Formula  Symmetry  System  Functional  Result
PtBi2  P-3m1  neutral Pt vacancy, 27-atom cell, Bi-rich  r²SCAN  energy of formation 0.59 eV
Sc4IrCo2(10-11)  R-3m  11.2 Å film  r²SCAN  D(E) averaged from about 0.2 eV below to about 0.2 eV above E_F 0.744 states/eV per atom
FeNi6(100)  I4/mmm  4.9 Å film  MACE-MPA-0 (machine-learned potential)  γ_surf 2.58 J/m2
MnPd5As  P4/mmm  substitutional Ge impurity at the As site, 1 in 4  r²SCAN  substitutional energy -0.03 eV